Calculated properties

tetragonal In3La4 (I4/mmm)
functional: r2SCAN
shear modulus: 19 GPa
Young's modulus: 49 GPa

rhombohedral NbAg2SbO6 (R3)
functional: Meep, on r²SCAN with the gap of HSE06
wire-grid extinction ratio at 193 nm: 24.3 dB
wire-grid transmittance at 193 nm: 33 %

SiO2 (C2/m)
functional: HSE06
computed band gap: 8.47 eV
measured: SiO2 (phase not stated): band gap = 9.0 eV (indirect)

monoclinic TaSe3 (P21/m)
functional: r2SCAN
width of the hyperbolic range of photon energy: 0.07 eV
chroma C*: 2
lightness L*: 71
redness a*: -2
yellowness b*: 1
share of sunlight that a flat surface absorbs: 59 %

tetragonal AlZnBS4 (I-4)
functional: r2SCAN
shear modulus: 36 GPa
Young's modulus: 93 GPa

monoclinic Hg2As3P (C2)
functional: HSE06
computed band gap: 0.65 eV

tetragonal Sn2TlBr5 (I4/mcm)
functional: r²SCAN+rVV10, without spin-orbit coupling
mean electron mass: 0.46 m_e

TlPbZrTaO6 (R3m)
functional: HSE06
energy of formation: -2.39 eV/atom